Simulation summary

Task: estimate the DFT (r2SCAN) result for a vanadium substitutional on Hf in HfO2 (hafnium(IV) oxide) (Pca21).
Answer: local moment on the V atom (charge -2, in its PAW sphere) 2.57 μB

Q: What does DFT (r2SCAN) give for a vanadium substitutional on C in zinc-blende carborundum?
A: The local moment on the V atom (charge 0, in its PAW sphere) is 1.62 μB.